Computed values

According to r2SCAN+rVV10, KYTiSnO₆ (P2₁/c) has a density of 5.05 g cm⁻³, a decomposition energy ΔEd (compound minus competing phases) of 9 meV atom⁻¹ and a cohesive energy (E_coh) of 6.01 eV/atom.
At the DFT (r2SCAN) level, Ta₃SiC (Cmcm) shows a density of 13.67 g cm⁻³, a decomposition energy ΔEd (compound minus competing phases) of 12 meV atom⁻¹, a cohesive energy (E_coh) of 7.91 eV/atom and a total DOS at the Fermi energy of 0.40 per eV per atom.
At the DFT (r2SCAN) level, V₂W₄O₁₇ (vanadium tungsten oxide) (C2/m) shows a density of 5.97 g cm⁻³, a decomposition energy ΔEd (compound minus competing phases) of 21 meV atom⁻¹ and a cohesive energy (E_coh) of 6.23 eV/atom.
At the DFT (r2SCAN) level, Co2AlC (P4/mmm) shows a density of 6.40 g cm⁻³, a decomposition energy ΔEd (compound minus competing phases) of 398 meV atom⁻¹, a cohesive energy (E_coh) of 5.04 eV/atom and a total DOS at the Fermi energy of 0.07 per eV per atom.